tetragonal AgGaTe2 in I-42d
functional: ensemble Monte Carlo (on r²SCAN's valleys corrected by HSE06)
percentage fall in electron velocity from its maximum on doubling the field: 35 %
peak drift velocity vp of electrons: 1.53 10⁷ cm/s
field required for 90% of maximum electron velocity: 4.8 kV/cm
electron drift mobility in the field direction from Monte Carlo simulation: 3500 cm²/(V s)
threshold field Eth for peak electron velocity: 6.6 kV/cm
average energy per electron in an electric field of 100 kV/cm: 0.631 eV

(101) monoclinic HgTeSe2 surface in P2_1
functional: r²SCAN+rVV10
specific surface energy: 0.3 J m⁻²

tetragonal Ti3Mn2Hg in P4/mmm
functional: r²SCAN
G-modulus: 50 GPa
Young's modulus: 126 GPa

orthorhombic NaHgBr3 in Pnma
functional: HSE
computed energy band gap: 3.3 eV

Ruddlesden–Popper Ba3Sn2O7
functional: G0W0 with spin-orbit coupling
computed energy band gap: 4.0 eV

α-Fe
functional: r²SCAN, with independent particles
extinction coefficient k of the film at 193 nm: 1.54
film refractive index at 193 nm: 0.81

monoclinic InSbSe4 in P2/m, temperature: 300
functional: Boltzmann equation in r²SCAN+rVV10
remark: without scattering by electrons
average lattice thermal conductivity at 300 K from the Boltzmann transport equation with r2SCAN: 4.54 W m-1 K-1
smallest principal value of the lattice thermal conductivity tensor at 300 K from the Boltzmann transport equation with r²SCAN: 1.09 W m-1 K-1
ratio of maximum to minimum directional lattice thermal conductivity at 300 K from the Boltzmann transport equation with the r2SCAN functional: 6.26

G-phase Ta6Co16Ge7
functional: r²SCAN
G-modulus: 117 GPa
Young's modulus: 299 GPa

rhombohedral ZnTiV(PO4)3 in R3c
functional: r²SCAN+U
remark: the magnetic order is undecided
net magnetic moment μ: 0.1 Bohr magnetons per atom

rhombohedral ZrFe6Ge4 in R-3m
functional: r²SCAN+DMFT at 600 K with a fixed double counting
daylight transmittance of a 10 nm film of the metal from dynamical mean-field theory: 26 %
energy gap of the paramagnetic phase in the DMFT optical-response calculation: 0.0 eV
DMFT optical spectral weight below 0.5 eV relative to band theory: 72 %
DMFT absorption coefficient at 5000 nm: 26.9 per μm
DMFT reflectance at 5000 nm: 83 %
α_sol (flat surface, DMFT): 45 %

CuRuO4 in Cmmm
functional: r²SCAN
width of the transparency window above the lowest plasmon: 0.00 eV
hyperbolic window width ΔE: 0.03 eV
C*: 5
CIELAB L*: 73
a*: 4
b* (yellowness/blueness): -2

(14-50) rhombohedral YAs3S6 surface in R-3
functional: r²SCAN+rVV10
remark: perhaps lowered by a distortion
specific surface energy: 0.2 J m⁻²